Calculated properties

When TaNb14Fe in P4/mmm is calculated with r2SCAN+SOC, the m_orb(Fe) for M ∥ c is 0.057 μ_B and the orbital moment per Fe atom (M ∥ a) is 0.059 μ_B.
When orthorhombic CrPdAs in Pnma, orthorhombic is calculated with r2SCAN+SOC, the orbital moment per Cr atom (M ∥ a) is -0.011 μ_B, the orbital moment per As atom (M ∥ a) is 0.004 μ_B, the m_orb(Cr) for M ∥ b is -0.014 μ_B and the m_orb(As) for M ∥ b is 0.004 μ_B.
We ran r2SCAN+SOC on tetragonal ScFe2NiC in P4/mmm, tetragonal and found that its m_orb(Fe) for M ∥ c is 0.033 μ_B.
When Zr3FeIr2 in Cmmm is calculated with r2SCAN+SOC, the orbital moment per Fe atom (M ∥ a) is 0.031 μ_B.
When CsKMnCl4 in P21/m is calculated with r2SCAN+SOC, the orbital moment of Mn with magnetisation in the [1 0 0.58] direction is 0.005 μ_B and the m_orb(Mn) for M ∥ b is 0.005 μ_B.
We ran r2SCAN+SOC on monoclinic SrCuMnS3 in P21/m, monoclinic and found that its m_orb(Mn) for M ∥ b is -0.003 μ_B and its orbital moment of Mn with magnetisation in the [1 0 −0.09] direction is -0.004 μ_B.
We ran r2SCAN+SOC on CrTiSe3 in P21/m and found that its orbital moment of Ti with magnetisation in the [0.63 0 1] direction is -0.028 μ_B.
We ran r2SCAN+SOC on tetragonal NaGdCr2O8 in I-4m2, tetragonal and found that its m_orb(Gd) for M ∥ c is 0.014 μ_B and its orbital moment per Gd atom (M ∥ a) is 0.014 μ_B.
We ran r2SCAN+SOC on orthorhombic FeNi14Rh in Amm2, orthorhombic and found that its m_orb(Fe) for M ∥ c is 0.057 μ_B, its m_orb(Rh) for M ∥ c is 0.041 μ_B, its m_orb(Fe) for M ∥ b is 0.052 μ_B and its m_orb(Rh) for M ∥ b is 0.043 μ_B.
We ran r2SCAN+SOC on tetragonal CrNi15Sn4 in P4/mmm, tetragonal and found that its m_orb(Cr) for M ∥ c is -0.001 μ_B and its orbital moment per Cr atom (M ∥ a) is 0.004 μ_B.
We ran r2SCAN+SOC on CrO(OH) in R3m and found that its orbital moment of Cr with magnetisation in the [−0.26 −0.13 1] direction is -0.024 μ_B.
We ran r2SCAN+SOC on monoclinic MnCrF5 in C2/c, monoclinic and found that its orbital moment of Cr with magnetisation in the [−0.08 0 1] direction is -0.024 μ_B.
When tetragonal Ti3Fe2Rh in P4/mmm, tetragonal is calculated with r2SCAN+SOC, the m_orb(Fe) for M ∥ c is 0.026 μ_B, the orbital moment per Fe atom (M ∥ a) is 0.025 μ_B and the orbital moment per Rh atom (M ∥ a) is 0.013 μ_B.
When Mn6FePt in P4/mmm is calculated with r2SCAN+SOC, the m_orb(Fe) for M ∥ c is 0.047 μ_B, the orbital moment per Fe atom (M ∥ a) is 0.042 μ_B and the orbital moment per Pt atom (M ∥ a) is 0.025 μ_B.
When hexagonal MnZn3 in P63/mmc, hexagonal is calculated with r2SCAN+SOC, the m_orb(Mn) for M ∥ c is 0.011 μ_B and the orbital moment per Mn atom (M ∥ a) is 0.009 μ_B.
We ran r2SCAN+SOC on monoclinic TiFePt3 in C2/c, monoclinic and found that its orbital moment of Ti with magnetisation in the [0.18 0 1] direction is -0.019 μ_B, its orbital moment of Fe with magnetisation in the [0.18 0 1] direction is 0.063 μ_B, its m_orb(Ti) for M ∥ b is -0.009 μ_B and its m_orb(Fe) for M ∥ b is 0.074 μ_B.
When γ-manganese(III) oxyhydroxide is calculated with r2SCAN+SOC, the orbital moment of Mn with magnetisation in the [1 0 −0.88] direction is -0.006 μ_B.
We ran r2SCAN+SOC on tetragonal NiPd2Pt in P4/mmm, tetragonal and found that its m_orb(Pd) for M ∥ c is 0.023 μ_B, its m_orb(Pt) for M ∥ c is 0.047 μ_B, its orbital moment per Pd atom (M ∥ a) is 0.018 μ_B and its orbital moment per Pt atom (M ∥ a) is 0.079 μ_B.
We ran r2SCAN+SOC on monoclinic Mg2CrSbO6 in P21/m, monoclinic and found that its orbital moment of Cr with magnetisation in the [1 0 −0.45] direction is -0.024 μ_B.
We ran r2SCAN+SOC on rhombohedral Ti2MnFe3 in R-3m, rhombohedral and found that its m_orb(Mn) for M ∥ c is -0.001 μ_B, its m_orb(Fe) for M ∥ c is 0.039 μ_B, its orbital moment per Ti atom (M ∥ a) is -0.016 μ_B, its orbital moment per Mn atom (M ∥ a) is 0.008 μ_B and its orbital moment per Fe atom (M ∥ a) is 0.036 μ_B.
We ran r2SCAN+SOC on monoclinic Fe2Pd6Ag in C2/m, monoclinic and found that its m_orb(Fe) for M ∥ b is 0.053 μ_B, its orbital moment of Fe with magnetisation in the [−0.27 0 1] direction is 0.055 μ_B and its orbital moment of Ag with magnetisation in the [−0.27 0 1] direction is 0.002 μ_B.
When tetragonal CrZn2Ga in P4/mmm, tetragonal is calculated with r2SCAN+SOC, the orbital moment per Cr atom (M ∥ a) is -0.018 μ_B and the m_orb(Cr) for M ∥ b is -0.016 μ_B.
We ran r2SCAN+SOC on orthorhombic Sc2CoNiGa in Imm2, orthorhombic and found that its orbital moment of Co with magnetisation in the [0.12 1 0] direction is 0.027 μ_B and its m_orb(Co) for M ∥ c is 0.024 μ_B.
We ran r2SCAN+SOC on ε-Fe2N in P-31m and found that its orbital moment of Fe with magnetisation in the [1 1 −0.12] direction is 0.052 μ_B and its orbital moment of Fe with magnetisation in the [0.09 0.09 1] direction is 0.045 μ_B.
We ran r2SCAN+SOC on rhombohedral HfTi2Zn9 in R-3m, rhombohedral and found that its orbital moment per Ti atom (M ∥ a) is -0.031 μ_B.
When monoclinic VTe2 (vanadium(IV) telluride) in C2/m, monoclinic is calculated with r2SCAN+SOC, the m_orb(V) for M ∥ b is -0.003 μ_B and the orbital moment μ_L of V with magnetisation parallel to [2 0 −3] is -0.016 μ_B.
We ran r2SCAN+SOC on tetragonal CrRh8 in I4/mmm, tetragonal and found that its m_orb(Cr) for M ∥ c is 0.014 μ_B and its orbital moment per Cr atom (M ∥ a) is 0.017 μ_B.
We ran r2SCAN+SOC on monoclinic Fe2CoPt2 in C2/m, monoclinic and found that its orbital moment of Fe with magnetisation in the [0.81 0 1] direction is 0.078 μ_B, its orbital moment of Co with magnetisation in the [0.81 0 1] direction is 0.077 μ_B, its orbital moment of Pt with magnetisation in the [0.81 0 1] direction is 0.086 μ_B, its m_orb(Fe) for M ∥ b is 0.082 μ_B, its m_orb(Co) for M ∥ b is 0.067 μ_B and its m_orb(Pt) for M ∥ b is 0.078 μ_B.
When hexagonal Co6RhIr in P-6m2, hexagonal is calculated with r2SCAN+SOC, the m_orb(Rh) for M ∥ c is 0.063 μ_B, the m_orb(Ir) for M ∥ c is 0.115 μ_B, the orbital moment per Rh atom (M ∥ a) is 0.063 μ_B and the orbital moment per Ir atom (M ∥ a) is 0.105 μ_B.
When tetragonal FrMnAs in P4/nmm, tetragonal is calculated with r2SCAN+SOC, the m_orb(Mn) for M ∥ c is 0.016 μ_B and the orbital moment per Mn atom (M ∥ a) is 0.010 μ_B.
When orthorhombic Fe2CoB2 in Immm, orthorhombic is calculated with r2SCAN+SOC, the m_orb(Fe) for M ∥ b is 0.039 μ_B, the m_orb(B) for M ∥ b is -0.002 μ_B, the orbital moment per Fe atom (M ∥ a) is 0.046 μ_B and the orbital moment per B atom (M ∥ a) is -0.001 μ_B.
We ran r2SCAN+SOC on MnRh6Pd in P4/mmm and found that its m_orb(Mn) for M ∥ c is 0.027 μ_B, its m_orb(Pd) for M ∥ c is 0.028 μ_B, its orbital moment per Mn atom (M ∥ a) is 0.032 μ_B and its orbital moment per Pd atom (M ∥ a) is 0.029 μ_B.